With r2SCAN shifted to the HSE06 gap, we obtain for RbSrCuF6 (Imma) a refractive index at long wavelengths of 1.56, an electronic permittivity of 2.42, a refractive index at 589 nm of 1.59, a birefringence at long wavelengths of 0.022, a birefringence at 589 nm of 0.033 and a Abbe number of 18. With r2SCAN shifted to the HSE06 gap, we obtain for Ba3O2S (#164) a refractive index at long wavelengths of 2.03, an electronic permittivity of 4.13, a refractive index at 589 nm of 2.11, a birefringence at long wavelengths of 0.028, a birefringence at 589 nm of 0.027 and a Abbe number of 17. Calculations on KTlPdBr4 (#47) with r2SCAN+rVV10 shifted to the HSE06 gap yield a refractive index at long wavelengths of 1.99, an electronic permittivity of 3.96, a refractive index at 589 nm of 2.08, a birefringence at long wavelengths of 0.254, a birefringence at 589 nm of 0.326 and an onset of direct absorption at 1 per μm of 3.14 eV. With r2SCAN+rVV10 shifted to the HSE06 gap, we obtain for C8H17NO8 (#2) a refractive index at long wavelengths of 1.56, an electronic permittivity of 2.44, a refractive index at 589 nm of 1.57, a birefringence at long wavelengths of 0.040, a birefringence at 589 nm of 0.042 and a Abbe number of 70. Calculations on PbGd2F8 (C2/m) with r2SCAN shifted to the HSE06 gap yield a refractive index at long wavelengths of 1.68, an electronic permittivity of 2.81, a refractive index at 589 nm of 1.69, a birefringence at long wavelengths of 0.029, a birefringence at 589 nm of 0.029 and a Abbe number of 61. Calculations on Nb3O7F (#65) with r2SCAN shifted to the HSE06 gap yield a refractive index at long wavelengths of 2.23, an electronic permittivity of 4.98, a refractive index at 589 nm of 2.35, a birefringence at long wavelengths of 0.070, a birefringence at 589 nm of 0.127 and an onset of direct absorption at 1 per μm of 3.43 eV. Calculations on Ti3SnO7 (P21/m) with r2SCAN shifted to the HSE06 gap yield a refractive index at long wavelengths of 2.40, an electronic permittivity of 5.76, a refractive index at 589 nm of 2.53, a birefringence at long wavelengths of 0.084, a birefringence at 589 nm of 0.117 and an onset of direct absorption at 1 per μm of 2.76 eV. Calculations on CeMnCl6 (#12) with r2SCAN+U+rVV10 shifted to the HSE06 gap yield a refractive index at long wavelengths of 2.00, an electronic permittivity of 3.99, a refractive index at 589 nm of 2.44, a birefringence at long wavelengths of 0.185, a birefringence at 589 nm of 0.897 and an onset of direct absorption at 1 per μm of 2.09 eV.